Simulation summary

Task: estimate the r2SCAN+rVV10 result for LaYO2I2 (P4mm, #99).
Answer: calculated electronic band gap 3.7 eV

Q: What does DFT-r2SCAN give for MnInGaO4 (R3m, #160)?
A: The max. atomic moment is 3.93 Bohr magnetons, the J_s is 0.00 T and the lowest energy among non-FM spin configurations, referenced to FM is -133 meV per magnetic atom.

Task: estimate the DFT-r2SCAN result for Sr3CrN3 (P6_3/m, #176).
Answer: plasmonic figure of merit −ε′/ε″ at 800 nm 0.00, spectral reflectance at 800 nm 20 %, luminous transmittance in daylight (10 nm film) 56 % and absolute reflectance anisotropy between polarizations at 800 nm 7 points

Q: What does DFT-r2SCAN give for Na4Al3Si3O12Cl (P6_3, #173)?
A: The density is 2.11 g/cm³, the E_hull (compound itself excluded from the hull) is 32 meV atom⁻¹ and the cohesive energy is 5.69 eV/atom.
In the lab, Na4Al3Si3O12Cl (sodalite, P-43n) shows a density of 2.29 g/cm³ (natural mineral, typical average).